* quartz (SiO2) (P3_221, no. 154), F_{O}-P_{Si} pair, charge 0, C1 symmetry, local vibrational mode: the highest of 3, mostly of atoms other than the defect's P and F, in a phonon gap: r2SCAN fractional contribution to the mode kinetic energy from a Si neighbour 1.57 Å away from the F of the defect 0.05, fraction of the mode's kinetic energy localized on the defect's P atom 0.04
* gas-phase dissociation SiPhF2 → SiF2 + Ph: r2SCAN-D4//ωB97X-D3(BJ) (remark: not checked against measurements) ΔE_diss(0 K) 2.32 eV
* trigonal niobium nitride (Nb2N) (P-31m, no. 162), interstitial Mo diffusion: optB86b-vdW on r2SCAN geometries (remark: not checked against measurements; a lower, disordered structure isn't counted) migration barrier within the (001) plane 1.24 eV, migration barrier in all three dimensions 1.44 eV, solution energy at the highest saddle point, relative to bulk Mo 7.76 eV
* w-AlN:Lu with Lu at 16.7% of cation sites, (0001) film at +3% biaxial strain, one quasi-random Al40Lu8N48 cell, uniform polarization reversal through the layered hexagonal structure: HSE06 on r2SCAN+rVV10 geometries (remark: not checked against measurements) polarization switching barrier 201.7 meV per formula unit
* protonolysis reaction TiCl4(g) + N2H4(g) → Ti(NH2NH)Cl3(g) + HCl(g): CCSD(T)//ωB97X-D3(BJ) (remark: the same calculation in ωB97M-V missed its lab check on activation energies; its basis overbinds saddles with such heavy atoms, so the barrier is probably too low) enthalpy of activation at 298 K (singlet pathway, from separated reactants) 13.0 kJ/mol
* the gas-phase reaction H2O + Si(O)(OSiH3)2 → Si(OH)2(OSiH3)2, second reactant: a molecular model of a silanone, which is an Si=O; surface modeled: silica: PBE0-D3(BJ)//ωB97X-D3(BJ) (remark: not checked against measurements) reaction enthalpy ΔHr (298 K) -298.0 kJ/mol
* amorphous oxide with a metal composition of In:Ga:Zn = 3:1:2, O atom (bonded to 1 In and 2 Ga; to 1 In and 3 Ga without the defect; 2.18 Å from the defect) at an O vacancy holding two H (charge 0; as two H on metals; the missing O was bonded to 2 In and 1 Ga; nearest metals In at 1.8 Å, Ga at 2.1 Å, In at 2.4 Å, Ga at 3.1 Å and Zn at 3.4 Å): r2SCAN (remark: such values missed their lab check; a learned potential made the glass; includes a lasting rearrangement of the glass) ¹⁷O C_Q 2.74 MHz, electric field gradient asymmetry parameter 0.35
* stepped (000-1) surface of 4H-SiC (bilayer step height), all other surface sites capped by H, reaction SiH2Cl* + H* → SiH2* + HCl(g) (elimination from an adsorbed fragment; the group's Cl leaves with the other site's H, and its Si atom bonds to that site) at two neighbouring atoms of a step's edge (Si-SiH2Cl and Si-H), 2.62 nm² cell: HSE06-D3(BJ)//r2SCAN+rVV10 (remark: not checked against measurements) activation energy 2.61 eV, energy barrier of the reverse surface reaction, from adsorbed products 0.52 eV
* HfO2 on Si(001) with a nitrided SiO2 interfacial layer, O atom (bonded to 2 Hf at 1.94 to 1.97 Å with an angle of 148°; 1.5 Å into the amorphous HfO2 from the SiO2/HfO2 interface nearest the channel's upper face) in a stack: HSE06 ΔSCF (remark: atoms' shifts narrowly missed their lab check; one small model of the interface; includes this model's interface dipole) O 1s binding energy shift with respect to the average peak position within the amorphous SiO2 on the upper surface of the channel -2.02 eV
* amorphous In-Ga-Zn oxide (In:Ga:Zn = 1:1:2), O atom (bonded to 1 In and 3 Zn; 3.52 Å from the defect) at interstitial H (charge +1; as a hydroxyl; nearest metals Ga at 2.3 Å, Zn at 2.4 Å, Zn at 2.5 Å, Zn at 2.6 Å and In at 3.1 Å): HSE06 on r2SCAN geometries (remark: such values missed their lab check; a learned potential made the glass) ¹⁷O C_Q 2.41 MHz
* gas-phase reaction Sb(iPr)3 → Sb(iPr)2 + iPr: ωB97M-V//PBE0-D3(BJ) BDE at 298 K 217.8 kJ/mol, ΔG (298 K, 1 bar) 157 kJ/mol, ΔG (500 K, 1 bar) 116 kJ/mol, ΔG (700 K, 1 bar) 75 kJ/mol
* β-Ga2O3 (C2/m, no. 12), point defect Cr_{Ga}, charge +1, spin 1, on the Ga site with 6 O at a mean 2.00 Å, about Cs symmetry, nucleus: O with 1 Cr at 1.85 Å and 2 Ga at 1.89 Å, 1.85 Å from the atom with the most spin: HSE06 ¹⁷O hyperfine coupling (Axx + Ayy + Azz)/3 7.33 MHz, A_dip(¹⁷O) (A∥ = A_iso + 2A_dip) 5.11 MHz, eQV_zz/h at the ¹⁷O nucleus 3.87 MHz, asymmetry parameter η 0.47, Voronoi atomic spin population ρ -0.049 electrons, local s-channel spin population (PAW-sphere projection) -0.002 electrons
* aqueous conversion of C10H15N2O8⁻ (singlet, protonated at amine N ×2 and carboxyl O) to C10H15N2O8⁻ (singlet, closed by a hydrogen bond from an acidic OH to another of its oxygens, protonated at amine N ×2 and carboxyl O), ligand, in any protonation state: ethylenediaminetetraacetate: ωB97M-V/SMD//B3LYP-D4 with 12 explicit outer waters and a learned potential's vibrations (remark: not checked against measurements; unsure by about 10 kJ/mol) standard Gibbs free energy change at 25 °C 19.0 kJ/mol
* clean (110) surface of molybdenum, F atom (bonded to W) of intact adsorbed WF6, coverage 0.89 per nm²: r2SCAN+rVV10 (remark: partly dissociated, with a bond stretched by over 18%; at best metastable, as a reacted form is lower) interatomic distance between bonded F and W atoms 1.90 Å, z − z(top heavy atom of the adsorbate-free surface) 3.9 Å
* ZrB2/o-Hf0.5Zr0.5O2/ZrB2 stack in short circuit ((001)-oriented Pca2_1 film, B-terminated (0001) electrodes), 8 cation planes thick, ordered alloy, AlB2-type ZrB2 strained to fit the film, abrupt single-domain model, polarization counted from cubic fluorite: r2SCAN+rVV10 (remark: this method missed its lab check; includes any change in the interface's bonding) electron barrier change ΔΦn upon polarization switching (away from the electrode minus toward it) -0.39 eV, thick-film-scaled ΔΦB for electrons (P away from electrode − P toward electrode) -0.34 eV, screening length λ_eff -0.027 Å
* monoclinic HfO2 (P2_1/c, no. 14), interstitial Ag diffusion, path: the lowest for long-range travel within one plane, charge +2: HSE06 (remark: not checked against measurements) diffusion energy barrier 2.88 eV
* In2O3 in the amorphous phase, O atom (bonded to 3 In; 1.42 Å from the defect) at interstitial H (charge +1; as a hydroxyl; nearest metals In at 2.5 Å, In at 2.6 Å, In at 2.7 Å, In at 2.7 Å and In at 2.7 Å): LAK on r2SCAN geometries (remark: such values missed their lab check; a learned potential made the glass) ¹⁷O C_Q 2.74 MHz
* metathesis reaction TiF4 + AlH3 → TiHF3 + AlH2F in the gas phase: transition-state theory with Eckart tunneling on PBE0-D3(BJ)//ωB97X-D3(BJ) (remark: not checked against measurements; in ωB97M-V at 300 °C it's limited by collisions, so only an upper bound; overstated, as the saddle lies below the reactants) log₁₀ of the rate coefficient in cm³ molecule⁻¹ s⁻¹ at 100 °C in the high-pressure limit -10.0, log₁₀ of the rate coefficient in cm³ molecule⁻¹ s⁻¹ at 200 °C in the high-pressure limit -9.7, log₁₀ of the rate coefficient in cm³ molecule⁻¹ s⁻¹ at 300 °C in the high-pressure limit -9.5, log₁₀ of the rate coefficient in cm³ molecule⁻¹ s⁻¹ at 400 °C in the high-pressure limit -9.5
* low-density a-InGaZnO4 (ρ = 5.24 g/cm³), defect-free, quenched sample 7: r2SCAN ΔSCF (remark: such values missed their lab check; a learned potential made the glass) Δ(ΔBE) vs. crystalline In2O3 (mean O 1s BE minus mean In 3d BE) 0.29 eV, avg. O 1s − Ga 2p BE separation shift (sample minus β-Ga2O3 crystal) -0.14 eV, Δ(ΔBE) vs. crystalline ZnO (mean O 1s BE minus mean Zn 2p BE) -0.12 eV
* CH2CH* → CH2* + CH* on Al-terminated θ-CuAl2(001): rev-vdW-DF2 C–C distance at the transition state (breaking bond) 2.25 Å, absolute value of the transition-state imaginary frequency, frozen slab 427 cm⁻¹, net atomic Bader charges summed over the adsorbate in the transition state -2.62 e, zero-point energy correction to the forward activation energy -0.10 eV
* gas-phase dissociative electron attachment e⁻ + MoO2(NMe2) → MoO2 + NMe2⁻: ωB97M-V//ωB97X-D3(BJ) (remark: not checked against measurements) 0 K thermochemical limit for the reaction 3.35 eV
* an interstitial O2 molecule in amorphous Ga-Zn oxide (Ga:Zn = 2:1), charge -2, as a peroxide ion, with O bonded to Zn at 1.96 Å, Zn at 2.08 Å, and O bonded to Zn at 2.03 Å, Zn at 2.06 Å, Zn at 2.20 Å: r2SCAN (remark: a learned potential made the glass) O–O bond length 1.486 Å, ω_max of the defect (harmonic, host fixed) 856 cm⁻¹, mean QTAIM charge of those O atoms -0.71 e
* freestanding (101)-oriented Hf0.5Zr0.5O2 thin film 12 cation layers thick, cut from the ferroelectric orthorhombic Pca2_1 phase, polar axis c, Hf and Zr in alternate planes, with 3 H2O taken up on each face and 1 × (H⁺ taken off on the positive face and H⁺ added on the negative face) per 37 Å² cell: r2SCAN+rVV10 (remark: not checked against measurements) percent change in the distance between cation planes 7 and 8 with respect to the bulk (counting from the positively polarized surface) -0.3 %, percent change in the distance between cation planes 8 and 9 with respect to the bulk (counting from the positively polarized surface) 0.2 %, percent change in the distance between cation planes 9 and 10 with respect to the bulk (counting from the positively polarized surface) -0.7 %, percent change in the distance between cation planes 10 and 11 with respect to the bulk (counting from the positively polarized surface) 1.2 %, percent change in the distance between cation planes 11 and 12 with respect to the bulk (counting from the positively polarized surface) -4.0 %
* clean anatase-TiO2(101) slab, surface Ti atom (bonded to 5 O, and to Br of the adsorbate; 0.5 Å below the adsorbate-free surface's top heavy atom) beside reacted HBr (split into Br (on Ti) and H (on O)), coverage 0.86 per nm²: r2SCAN ΔSCF on r2SCAN+rVV10 geometries (remark: its lab check passed, but had no case like this; other products may be lower; less sure for a transition metal in a compound) Ti 2p3/2 core-level shift with respect to the substrate line -0.10 eV, Ti 2p3/2 BE shift from the substrate line (initial-state part only) -0.13 eV, Ti 2p3/2 core-level shift from the substrate line (final-state part only) 0.03 eV
* amorphous indium zinc oxide with an atomic In:Zn ratio of 1:2, Zn atom (neighbours O at 1.93, 2.03, 2.05 and 2.10 Å; H at 1.76 Å; nearest metal In at 3.02 Å; 1.76 Å from the defect) at interstitial H (charge 0; as H on metal; nearest metals Zn at 1.8 Å, Zn at 1.8 Å, In at 3.0 Å, In at 3.1 Å and Zn at 3.2 Å): LAK on r2SCAN geometries (remark: a learned potential made the glass; the structure isn't a minimum in HSE06; this form is never the stable one in HSE06) l = 0 component of the spin population in the atom's PAW augmentation sphere -0.008 electrons, p-electron spin moment of the atom within its PAW sphere -0.002 electrons, l = 2 spin population in the atom's PAW augmentation sphere 0.074 electrons
* gas-phase ion-pair formation e⁻ + Ni(PMe3) → Ni⁻ + PMe3⁺ + e⁻: CCSD(T)//ωB97X-D3(BJ) (remark: not checked against measurements; some of this molecule's thresholds have a large triples correction; a ground state's spin is unsure) 0 K thermochemical limit for the reaction 8.45 eV
* the aqueous equilibrium C4H5O4⁻ ⇌ C4H4O4²⁻ + H⁺, ligand, in any protonation state: succinate: ωB97M-V/SMD//B3LYP-D4 with 12 explicit outer waters plus a DLPNO-CCSD(T) correction found without them (remark: the method's mean absolute error on like measurements is 1.0 log units) pK_a at 25 °C 5.4
* two-atom system of uncharged Ru and Xe in free space, lowest electronic state found, spin-unrestricted: scalar-relativistic ωB97M-V (remark: unlike r2SCAN's) net unpaired electron count at an internuclear distance of 0.5 Å 2, net unpaired electron count at an internuclear distance of 2.6 Å 2
* B19 CdMg, r2SCAN structure, axes b < a < c: r2SCAN with spin–orbit coupling resistivity–mean free path product for transport along a, constant-λ approximation 13.2 ×10⁻¹⁶ Ω m², b-axis ρ₀λ figure of merit in the constant-mean-free-path approximation 11.3 ×10⁻¹⁶ Ω m², ρλ along the c axis at constant λ 15.4 ×10⁻¹⁶ Ω m², resistivity-mean free path product ρλ in the constant-λ approximation (from the orientationally averaged conductivity) 13.1 ×10⁻¹⁶ Ω m²
* Fe adatom on freestanding h-BN monolayer with one B vacancy and 3 O substituents on its rim, where it lands: r2SCAN+rVV10 (remark: this method missed its lab check) magnitude of z relative to the sheet midplane 1.83 Å
* an isolated pair of neutral Ne and Pd atoms, lowest electronic state found, head-on collision, by centre-of-mass energy: scalar-relativistic PBE0 (remark: not checked against measurements) r_min(E = 1000 eV) 0.4845 Å, r_min(E = 3000 eV) 0.3177 Å
* α-Al2O3, F_{O}-F_{O} pair, charge 0, atom: O with 4 Al at 1.79 to 2.06 Å, 3.1 Å from the defect: r2SCAN ΔSCF (remark: such values missed their lab check) O 1s core-electron binding energy shift (ΔCEBE) relative to the pristine lattice -1.04 eV, initial-state term of ΔEB(O 1s) (defective minus perfect crystal) -0.65 eV, final-state relaxation contribution to the O 1s BE shift from the perfect-lattice value -0.39 eV